Computed values

We ran RS-DDH on Be2Si2P3Sb (C2, no. 5) and found that its calculated smallest direct gap is 1.395 eV. We ran DFT (PBEsol) on Ba2CaWO6 (barium calcium tungstate) (I4/m, no. 87) and found that its shear modulus (Hill average) is 50.02 GPa, its Young's modulus (Hill average) is 132.2 GPa, its elastic constant C11 is 198.6 GPa, its elastic constant C12 is 85.06 GPa, its elastic constant C13 is 76.03 GPa and its elastic constant C33 is 241.4 GPa.